Calculated properties

* TaNbO₅ (P2₁/m), point defect V_Ta (q = 0), 28-atom cell: DFT-PBE (remark: doubtful: the moment doesn't fit the electron count, so bands are partly filled on this k-mesh) net spin magnetic moment per cell 2.875 μB, highest spin magnetic moment among all atomic sites 0.583 μB
* alpha-MgH₂, point defect Ga_Mg, 1 in 16: DFT-r2SCAN (remark: doubtful: the moment doesn't fit the electron count, so bands are partly filled on this k-mesh) net spin magnetic moment per cell 0.556 μB, highest spin magnetic moment among all atomic sites 0.160 μB
* Na₆MgO₄ (P6₃mc), point defect Cl_O (6-fold site), 1 in 16: DFT-PBE (remark: doubtful) net spin magnetic moment per cell 0.312 μB, highest spin magnetic moment among all atomic sites 0.003 μB
* In₄TeSe₂S (P3m1), point defect Cl_Se (site 2 of 2), 1 in 8: PBE+D3(BJ) (remark: doubtful: the moment doesn't fit the electron count, so bands are partly filled on this k-mesh) net spin magnetic moment per cell 0.556 μB, highest spin magnetic moment among all atomic sites 0.043 μB